Computed values

Crystal	Case	Theory	Remark	Absolute energy difference between the two domains [eV]
Zr impurity replacing Hf at the 180° DW on (010) in the polar o-phase (Pca2_1) of Hf0.5Zr0.5O2	with the tetragonal pattern kept and the polar layers in register, cations ordered in planes that alternate along c, at -2% biaxial strain across the polar axis, charge 0, defect at (0, 0, 0) of the non-polar parent's cell, one defect per 53 Å² of wall	LDA on r²SCAN+rVV10 geometries	not checked against measurements	0.001
proton bound to O at the head-to-tail 90° domain wall on (011) in polar orthorhombic (Pca21) Hf0.5Zr0.5O2	a twin that exchanges b and c, by the operation (a,c,b), cations ordered in planes that alternate along a, charge +1, defect at (0.25, 0.75, 0.75) of the non-polar parent's cell, 3-fold O site, one defect per 75 Å² of wall	LDA on r²SCAN+rVV10 geometries	not checked against measurements; the periodic cell distorts the wall's potential step; uncorrected for its images' field, which can attract the wall	0.000